Computed values

Q: What does r²SCAN give for AgCd₂AlS₄ (#121)?
A: The wavenumber of the most intense Raman band is 249 cm-1, the % of total integrated Raman intensity in the dominant peak is 42, the Raman efficiency (strongest line) is 480 ×10⁻⁹ per cm per sr, the total Raman scattering efficiency is 1100 ×10⁻⁹ per cm per sr and the Tr(ε_∞)/3 is 5.34.

Task: estimate the r²SCAN result for BaNdInO4 (P21/c) (at 300 K).
Answer: cubic anharmonic force as a percentage of the harmonic force at classical thermal displacements 17, percentage of the inverse lifetime of heat-carrying phonons due to four-phonon collisions 15 and tunnelling contribution as a percentage of thermal conductivity 25

Task: estimate the r2SCAN + SOC result for electrons in gasparite-(La) (lanthanum orthoarsenate).
Answer: Seebeck coefficient S at T = 600 K and doping concentration 1e+18 cm⁻³ -525 μV/K, Seebeck coefficient S at T = 600 K and doping concentration 1e+19 cm⁻³ -330 μV/K, Seebeck coefficient S at T = 600 K and doping concentration 1e+20 cm⁻³ -154 μV/K and Seebeck coefficient S at T = 600 K and doping concentration 1e+21 cm⁻³ -41 μV/K

Q: What does r²SCAN give for CaAu₂F₁₂ (#5)?
A: The powder d_eff is 0.09 pm/V, the maximum SHG coefficient d for parallel pump and harmonic polarizations is 0.14 pm/V and the Miller δ is 0.021 pm/V.

Q: What does r2SCAN + SOC give for electrons in Mg3HgSe4 (Pmn21)?
A: The Seebeck coefficient S at T = 600 K and doping concentration 1e+18 cm⁻³ is -389 μV/K, the Seebeck coefficient S at T = 600 K and doping concentration 1e+19 cm⁻³ is -201 μV/K and the Seebeck coefficient S at T = 600 K and doping concentration 1e+20 cm⁻³ is -67 μV/K.

Q: What does PBEsol give for MgMnGe (#129)?
A: The plasma energy of the carriers of each spin is 1.4 eV, the Fermi-level DOS for each spin direction is 0.35 per eV per atom, the EPC constant λ (each spin) is 0.33 and the transport e-ph coupling strength for each spin direction is 0.33.

Task: estimate the r²SCAN result for Cu₃NbTeSe₃ (#160) (at 300 kelvin).
Answer: lattice thermal conductivity κ_L 4.7 W/mK, phonon thermal conductivity of the isotopically pure crystal 4.8 W/mK, polycrystalline lattice thermal conductivity (100 nm grain size) 2.6 W/mK, phonon thermal diffusivity 2.8 mm²/s, isochoric volumetric heat capacity 1.66 MJ/(m³ K) and heat-capacity-weighted mean anharmonic linewidth relative to frequency (%) 1.4

Q: What does r²SCAN give for Mg₂AlO₂(BO₃) (#55) (at 300 kelvin)?
A: The cubic anharmonic force as a percentage of the harmonic force at classical thermal displacements is 12, the percentage of the inverse lifetime of heat-carrying phonons due to four-phonon collisions is 5 and the tunnelling contribution as a percentage of thermal conductivity is 5.

Q: What does r2SCAN + SOC give for electrons in Sr₄Bi₂O (#107) (remark: The undoped crystal's own electrons and holes change the coefficient by 10 μV/K or more up to 10¹⁸ per cm³ at 900 K, and the second set's often at heavier doping and lower temperature too. Those values hang on the gap, and on giving electrons and holes the same relaxation time. r2SCAN usually makes a gap too narrow. HSE06 gives these bands a gap of 0.88 eV)?
A: The Seebeck coefficient S at room temperature and doping concentration 1e+18 cm⁻³ is -333 μV/K, the Seebeck coefficient S at room temperature and doping concentration 1e+19 cm⁻³ is -154 μV/K and the Seebeck coefficient S at room temperature and doping concentration 1e+20 cm⁻³ is -52 μV/K.

Task: estimate the r²SCAN result for marcasite-type nickel diselenide (#58) (at 300 kelvin).
Answer: Λ_median of heat-carrying phonons 26 nm, median v_g of heat-carrying phonons 2.3 km s⁻¹ and thermal-conductivity-weighted median phonon lifetime 12 ps

Task: estimate the r2SCAN + SOC result for electrons in Ag₂SnTeSe₂ (#36) (remark: The undoped crystal's own electrons and holes change the coefficient by 10 μV/K or more up to 10¹⁸ per cm³ at 600 K and up to 10¹⁹ at 900 K, and the second set's often at heavier doping and lower temperature too. Those values hang on the gap, and on giving electrons and holes the same relaxation time. r2SCAN usually makes a gap too narrow. HSE06 gives these bands a gap of 0.63 eV).
Answer: maximum power factor per unit relaxation time (PF/τ) for Seebeck magnitudes ≥ 100 μV/K at 600 K 2.3 ×10¹⁰ W/(m K² s) and maximum power factor per unit relaxation time (PF/τ) for Seebeck magnitudes ≥ 100 μV/K at 900 K 5.3 ×10¹⁰ W/(m K² s)

Q: What does r2SCAN + SOC give for electrons in NaZn₄As₃ (#166) (remark: The undoped crystal's own electrons and holes change the coefficient by 10 μV/K or more up to 10¹⁹ per cm³ at 600 K and up to 10¹⁹ at 900 K, and the second set's often at heavier doping and lower temperature too. Those values hang on the gap, and on giving electrons and holes the same relaxation time. r2SCAN usually makes a gap too narrow. HSE06 gives these bands a gap of 0.66 eV)?
A: The peak thermoelectric power factor per relaxation time at room temperature is 22 ×10¹⁰ W/(m K² s), the peak thermoelectric power factor per relaxation time at 600 K is 55 ×10¹⁰ W/(m K² s) and the peak thermoelectric power factor per relaxation time at 900 K is 88 ×10¹⁰ W/(m K² s).